acid hydrolysis of the Si–O bond in the SiO<sub>2</sub> cluster model Si(OSiH<sub>3</sub>)<sub>2</sub>F-OSiH<sub>3</sub> by aqueous H<sub>3</sub>O⁺ (3 additional explicit H₂O, etchant at 1 mol L⁻¹, associative reaction path) was studied in LC-ωPBE-D3(BJ)/SMD//B3LYP-D4 (remark: this method missed its lab check; in ωB97M-V/SMD it lies below a neighboring minimum, so is no barrier from that side; probably too high, as the hydronium must stay beside the bond), where its relative Gibbs energy of TS3 (Si-O scission, 25 °C, separated reactants = 0) equals 80.6 kJ/mol.

Within LAK on r2SCAN geometries, an O atom (bonded to 3 In and 1 Ga; 3.88 Å from the defect) at interstitial H (charge -1; as a hydroxyl; nearest metals Ga at 2.4 Å, In at 2.4 Å, In at 2.5 Å, In at 2.7 Å and In at 3.5 Å) in amorphous In-Ga oxide (In:Ga = 3:1) (remark: such values missed their lab check; a learned potential made the glass; metals trap two of the electrons, and in HSE06 such forms are almost never as stable as charge +1; includes a lasting rearrangement of the glass) is found to have a NQCC C_Q for ¹⁷O of -2.64 MHz.

The reaction Zr* + F* + CF3COOH(g) → Zr(CF3COO)* + HF(g) at the added Zr atom (originally bonded to 6 F) on β-ZrF<sub>4</sub>(100) slab with one ZrF<sub>4</sub> unit added (surface unit cell of 1.54 nm²) was studied in ωB97M-V//r2SCAN+rVV10 (remark: not checked against measurements), where its reaction energy of the ligand's uptake equals -0.45 eV.

Cd substituting for Si at the 90° Shockley partial in Si (#227) (Burgers vector 1/6⟨112⟩, line along ⟨110⟩, glide plane (111), core structure: glide set, with the single-period reconstruction, one defect per 15.4 Å of line) was studied in HSE06 on r2SCAN geometries (remark: not checked against measurements), where its ground-state charge of the core-segregated defect with E<sub>F</sub> at the middle of the band gap equals 0.00 e, its thermodynamically stable defect charge state in bulk, midgap Fermi level equals -1 e, its (0/-1) transition level above the bulk valence band maximum for the defect at the dislocation core equals 0.84 eV, its (-1/-2) transition level above the bulk valence band maximum for the defect at the dislocation core equals 0.93 eV, its ε(+1/0) − E<sub>VBM</sub> in the bulk equals 0.20 eV and its ε(0/-1) − E<sub>VBM</sub> in the bulk equals 0.47 eV.

Within DFT-LDA, tetragonal (P42/nmc) HfO<sub>2</sub> co-doped with 6.25 at.% Al and 6.25 at.% Ta (cation basis) (-2% biaxial strain relative to the polar phase's (001) plane, lowest-energy orientation for this phase, one Hf<sub>28</sub>Al<sub>2</sub>Ta<sub>2</sub>O<sub>64</sub> SQS cell) (remark: the same calculation in r2SCAN+rVV10 missed its lab check; the tetragonal cell is distorted, and is tetragonal only on average) is found to have an energy above the polar Pca2_1 film of 17.9 meV per formula unit.

An O atom (bonded to 2 In and 2 Ga; 3.51 Å from the defect) at an O vacancy (charge +2; the missing O was bonded to 4 In; nearest metals In at 2.2 Å, In at 2.4 Å, In at 2.6 Å, In at 2.7 Å and In at 3.5 Å) in a-InGaO (In:Ga = 2:1) was studied in DFT (r2SCAN) (remark: not checked against measurements; a learned potential made the glass; without the cell's charged background, about 0.2 eV higher per unit of positive charge; with the core hole its sign may differ), where its initial-state ΔBE(O 1s) vs. the O mean in the defect-free film equals 0.40 eV and its initial-state O 1s core-level binding energy shift relative to the same atom in the defect-free structure equals 0.01 eV.

Within RPBE on r2SCAN geometries, interstitial V in amorphous Ru<sub>70</sub>Ta<sub>30</sub> (optimized from starting points in the largest free-volume pockets, avg. over sites) (remark: not checked against measurements; a learned potential made the glass; some hops end in hardly any well) is found to have a solution energy at the easiest hop's saddle against bulk V of 1.08 eV.

Within HISS, O interstitial near the amorphous Al<sub>2</sub>O<sub>3</sub>/amorphous InGa<sub>3</sub>Zn<sub>2</sub>O<sub>8</sub> interface (interface 1, 0.8 Å into a-InGa<sub>3</sub>Zn<sub>2</sub>O<sub>8</sub>, charge +1: bonded to 1 O + 1 Zn, charge -2: bonded to 1 Al + 1 Ga + 1 Zn) (remark: one site in one model; a metastable level in HSE06; the glass itself may hold the carrier; includes a wider rearrangement of the stack; the defect moves or rebonds away from this site; its depth differs with its charge; the same calculation in HSE06 missed its lab check) is found to have an ε(0/-1) − E<sub>VBM</sub>, a-InGa<sub>3</sub>Zn<sub>2</sub>O<sub>8</sub> of 3.16 eV.